Calculated properties

[r²SCAN] Sn2AuPdCu2 (P4/nmm): density of states within about 0.4 eV of the Fermi level = 0.322 states/eV per atom
[SCAN] AgMg2O6Br (R3): density of states within about 0.2 eV of the Fermi level = 0.886 states/eV per atom
[LMBJ] C4H6N6S3 (C2/c): calculated smallest direct gap = 2.430 eV
[rVV10] C3H5N5 (P21/c), at 2 GPa (remark: without LO-TO splitting): highest zone-center phonon = 3157 cm⁻¹
[r²SCAN] MnGe2O5 (P-1) (remark: not the ground state): largest spin moment on one atom = 4.561 μB
[PBEsol] Ge4SSe2Te (I-42m): density of states within about 0.2 eV of the Fermi level = 0.441 states/eV per atom
[MS0] RbKCs2Se6 (Cm): volume = 36.8 Å³ per atom
[r2SCAN+SOC] Hf3TiBi2As2 (P-3m1), P-3m1 order with 0% unlike pairs (remark: doubtful: it includes the strain energy of another functional's geometry): energy relative to the P3m1 order = 3.217 meV/atom
[SCAN+rVV10] InLa3Ba3O9 (R3) (remark: doubtful): hole mass (harmonic mean over directions) = 2.283 m_e
[PBEsol] manganese dihydride (Fm-3m): volume = 5.7 Å³ per atom
[PBEsol] silica (P212121), biaxially strained by +2% in the (010) plane: electron effective mass = 0.55 electron masses; vs measured: SiO2 (amorphous): electron mass 0.5 m_e (film, tunnelling effective mass, thermally grown thin oxide, Fowler-Nordheim tunnelling)
[EAM (force field)] NiCo3Ta4 (Amm2): volume = 13.8 Å³ per atom
[r²SCAN] NiIn2Co5 (R3m), +2% equibiaxial strain in (10-10), other strain components zero: magnetic moment = 1.24 μB per atom
[PBEsol] ZnCdMg2Te4 (Pmm2): energy relative to the P-4m2 order = -3.589 meV/atom
[r2SCAN-L] Fe2Pd6Au (Fmmm), spins alternating (100) planes: magnetic moment = 0.00 μB per atom
[r²SCAN] KReBr6 (R-3), -2% biaxial strain in the (0001) plane: strain normal to the (0001) plane = 1.564 %